First-principles data

## A-type La2O3, Ti_{La} defect, net spin 1 μB at charge 0 and 0 μB at charge -1, in a metastable form at charge 0
DD-r²SCAN results
remark: the spin is unsure; a lower electronic state was found; such values missed their lab check
vertical photoionization energy for electron emission from charge state -1: 2.08 eV

## Si2H6 adsorbed on Si-terminated tetragonal MoSi2(112) precovered with 3.6 (Cp) per nm², 1.65 nm² cell
rev-vdW-DF2 results
remark: this method missed its lab check on clean surfaces; the search may have missed a lower arrangement of the layer
E_ad (negative = bound): -0.33 eV

## SiO2 on Si0.75Ge0.25(001) strained to Si, Ge atom (bonded to 3 Si at 2.42 to 2.59 Å and 1 Ge at 2.43 Å; 3.6 Å from the defect's centre; 6.5 Å into the Si0.75Ge0.25 from the other interface) at a Si vacancy (charge -1; spin moment 1 μB; 8.9 Å into the Si0.75Ge0.25 from the interface) in a stack
r²SCAN ΔSCF on HSE06 geometries results
remark: atoms' shifts narrowly missed their lab check; one small model of the interface; the alloy is an ordered stand-in; the mean of any spin-split line
Ge 2p binding energy shift with respect to the same atom without the defect: -0.54 eV

## amorphous In-Ga-Zn-O (In:Ga:Zn = 2:1:3), In atom (neighbours O at 2.10, 2.14, 2.15 and 2.20 Å; H at 1.84 Å; nearest metal Zn at 3.00 Å; 1.84 Å from the defect) at interstitial H (charge -1; as H on metal; nearest metals In at 1.8 Å, Ga at 1.9 Å, Zn at 2.5 Å, Zn at 3.2 Å and In at 3.3 Å)
LAK on r²SCAN geometries results
remark: such values missed their lab check, which had only other elements; a learned potential made the glass; usually not the lowest form at this charge; includes a lasting rearrangement of the glass
¹¹⁵In nuclear quadrupole coupling constant (C_Q): 313 MHz
EFG asymmetry parameter η: 0.25